Calculated properties

thermal atomic layer deposition of Rh on Rh(111) using RhCl₃, O₂ and H₂, pulsed in that order, doses: 10 Pa for 2 s then 100 Pa for 10 s then 100 Pa for 10 s, with 5 s purges / a mean-field microkinetic model on r²SCAN+rVV10//rev-vdW-DF2 (worse than guessing on published processes) (remark: this model missed its lab check; the slab's lower magnetic state isn't used; self-limited growth) / net growth per cycle of rhodium at a deposition temperature of 200 °C 1.3 atoms/nm² / net growth per cycle of rhodium at a deposition temperature of 300 °C 2.1 atoms/nm²
thermal ALD of RhSi on Si-terminated MnP-type RhSi(011) (axes b < a < c) from [RhCl(PF3)2]2, then SiH3N(CH3)2, doses: 10 Pa for 2 s then 100 Pa for 10 s, with 5 s purges / a mean-field microkinetic model on optB88-vdW//rev-vdW-DF2 (worse than guessing on published processes) (remark: this model missed its lab check; growth from the precursor alone may be false; some by-products' volatility is assumed; saturation is unsure, as dense layers rebuild the surface; unlimited, CVD-like growth from an endless supply of gas, with solid C favoured; the amount may depend on the film's assumed reach) / net growth per cycle of rhodium at a deposition temperature of 400 °C 34 atoms/nm² / net growth per cycle of silicon at a deposition temperature of 400 °C 45 atoms/nm²